Calculated properties

MgTaCo4Ga2 (No. 123) (+2.25% uniaxial strain along [110], other dimensions held) was studied in PBEsol+DMFT, where its largest long-lived d-shell local moment in the paramagnetic state equals 0.294 μ_B, its instantaneous d-shell moment (maximum over sites) equals 1.407 μ_B and its ratio of the quasiparticle effective mass to the band mass equals 1.609.
BaCo2Si2 (No. 139) was studied in DFT (r2SCAN), where its density of states within about 0.2 eV of the Fermi energy equals 0.308 states/eV per atom.
Within DFT (PBEsol), YTaBi2O8 (No. 65) is found to have an average volume per atom of 14 A^3/atom.
Within TASK, ferroelectric lithium metatantalate (No. 161) (+1% uniaxial strain along [1-100]) (remark: doubtful) is found to have a directionally averaged hole effective mass (harmonic mean) of 2.571 m₀.
HfTaZr (No. 156) was studied in DFT (r2SCAN) (remark: doubtful), where its density of states within about 0.2 eV of the Fermi energy equals 1.036 states/eV per atom and its Fermi-surface average of vF equals 3.246 10⁵ m/s.
Within r²SCAN+rVV10, ZrPt2Se6 (No. 12) is found to have a formation energy per atom of -0.8 eV per atom.
Pb2Mg2SSe3 (No. 99) (+3% biaxial strain in the (110) plane) was studied in DFT (PBEsol), where its average volume per atom equals 25 A^3/atom.
ScAgSe2 (No. 164) (+2.25% biaxial strain in the (10-10) plane, other dimensions held) was studied in DFT (r2SCAN), where its directionally averaged hole effective mass (harmonic mean) equals 0.321 m₀, its E_strained − E_unstrained equals 9.802 meV/atom and its mean biaxial stress (tension positive) equals 3.132 GPa.
Within r²SCAN+rVV10, InMnI3 (No. 12) is found to have a formation energy per atom of -0.9 eV per atom.
Within MACE-MPA-0+D3(BJ) (machine-learned potential), SnO (stannous oxide) (No. 31) (+3.6% shear strain between [001] and [010]) is found to have an E_strained − E_unstrained of 0.774 meV/atom and a τ of 0.362 GPa.
Within PET-OMat-S (machine-learned potential), VCuZn2 (No. 123) (remark: not the ground state; without LO-TO splitting) is found to have a highest phonon wavenumber at q = 0 (without LO–TO splitting) of 267 1/cm.
Within rev-vdW-DF2, Ca2MnI6 (No. 162) (at 0.5 GPa) is found to have a net magnetization of 0.6 μB per atom.
MoFeGa (I4mm) was studied in DFT (r2SCAN) (remark: doubtful), where its density of states within about 0.2 eV of the Fermi energy equals 0.683 states/eV per atom, its Fermi-surface average of vF equals 3.200 10⁵ m/s, its GH equals 104.0 GPa, its VRH-averaged elastic modulus E equals 270.3 GPa, its elastic stiffness constant C11 equals 351.5 GPa and its elastic stiffness constant C12 equals 140.9 GPa.
CrPt6In (No. 123) was studied in DFT (r2SCAN), where its density of states within about 0.2 eV of the Fermi energy equals 1.078 states/eV per atom, its DOS spin polarization near EF equals 42.35 % and its maximum local spin moment equals 3.171 μ_B.
ScB3N4 (No. 38) (Imm2 order) was studied in OFR2 (remark: doubtful: a label or description may not fit the structure that was computed), where its k (193 nm) equals 1.128.
Within DFT (PBEsol), NbCu2Al (No. 123) is found to have an elastic stiffness constant C44 of 124.0 GPa, a VRH Poisson's ratio of 0.326, a polycrystalline longitudinal sound velocity of 5.699 km/s, a transverse wave speed cT in a polycrystalline solid of 2.894 km/s and a Debye temperature from elastic constants of 403.9 K.
Within TM, Sr3Ga2O6 (I4/mmm) is found to have a directionally averaged hole effective mass (harmonic mean) of 1.121 m₀.
PtAg (Pm-3m) was studied in SCAN, where its density of states within about 0.2 eV of the Fermi energy equals 1.156 states/eV per atom and its Fermi-surface average of vF equals 3.299 10⁵ m/s.
Within r²SCAN+D3(BJ), Cu2VTe3 (No. 11) is found to have a density of states within about 0.4 eV of the Fermi energy of 0.405 states/eV per atom, a DOS spin polarization near EF of 62.82 % and a maximum local spin moment of 1.749 μ_B.
Within DFT (PBEsol), Mn2Fe3Pt3 (R3m) (at 6 GPa) (remark: doubtful: the run may have ended in a false, metastable or unconverged electronic or spin state) is found to have an average volume per atom of 13 A^3/atom.
Cd2Hg4Se3S3 (P1) (+1% biaxial strain in the (010) plane) was studied in DFT (r2SCAN), where its a-axis lattice constant equals 7.476 angstrom, its unit-cell edge length b equals 7.362 angstrom, its cell length c equals 7.483 angstrom, its density ρ equals 6.753 g cm⁻³, its mean nearest-neighbour distance equals 2.591 angstrom and its shortest Se–neighbor distance in the first coordination shell equals 2.652 angstrom.
Within r²SCAN-L, ZrPdAuIn (No. 216) (-1% biaxial strain in the (111) plane) is found to have an average volume per atom of 19 A^3/atom.
Within PET-MAD-S 1.6 (machine-learned potential), AuAg8 (I4/mmm) (+1% biaxial strain in the (001) plane) is found to have an E_strained − E_unstrained of 0.874 meV/atom and a mean biaxial stress (tension positive) of 0.769 GPa.
Pd2CrTe4 (No. 12) (spins parallel) was studied in DFT (r2SCAN) (remark: doubtful), where its net magnetization equals 0.4 μB per atom.